DFT results

compound	space group	theory	E_f [eV/atom]
triclinic FeSrTl₂Br₆	P-1	r2SCAN+U+rVV10	-1.3